Calculated properties

Task: estimate the G0W0@PBEsol result for rock-salt ThN (start: PBEsol).
Answer: electron lifetime at 2 eV (G0W0 on PBEsol) 9.1 fs, hot-electron inelastic scattering length at 2 eV by G0W0 starting from PBEsol 3.5 nm, inelastic lifetime τ of 2 eV holes from PBEsol-based G0W0 15.3 fs, hole λ_inel (2 eV, G₀W₀ on PBEsol) 7.5 nm and hot-electron inelastic scattering length at 5 eV by G0W0 starting from PBEsol 0.5 nm